Calculated properties

1. Pb4Ta6O19 (310) (I23, No. 197): DFT (r2SCAN) E_surf 0.87 J/m^2
2. Fe3GaTe2 (P6_3/mmc, No. 194): DFT (r2SCAN) shear modulus 17 GPa, tensile modulus 44 GPa
3. LuBiCl6 (C2, No. 5): DFT (r2SCAN) cell volume per atom 31.9 Å³/atom
4. Sm2Zr3O9 (P-1, No. 2), without spin polarization: DFT (r2SCAN) E_f -3.78 eV atom⁻¹
5. TaF4 (I4/mmm, No. 139): a learned potential, on a structure that the potential relaxed and DFT didn't MLIP-relaxed volume (no DFT relaxation) 13.25 Å³/atom, formation energy from a machine-learning potential on its own relaxed structure without DFT relaxation -3.072 eV atom⁻¹, ML-potential decomposition energy (negative if stable, structure relaxed by the potential and not by DFT) 128 meV atom⁻¹
6. Sr2AgO3 (Immm): DFT (r2SCAN) r2SCAN electron-phonon resistivity at 300 K in the lowest-resistivity direction 12.48 uOhm cm, ρ_max/ρ_min over crystal directions in r2SCAN 714.06, electrical resistivity due to phonon scattering at 77 K, calculated with Ziman's formula and the r2SCAN functional 3.10 uOhm cm, phonon-limited temperature coefficient of resistivity α (r2SCAN, 300 K) 0.421 % per K, r2SCAN Drude scattering time τ at 300 K 17.8 fs, ħω_p (r²SCAN) 2.72 eV
7. MgZnTe3 (Pnma, No. 62): r²SCAN+rVV10 cell volume per atom 28.7 Å³/atom
8. TiSi39C40 (001) (Pm, No. 6): DFT (r2SCAN) (remark: may be polar) E_surf 3.95 J/m^2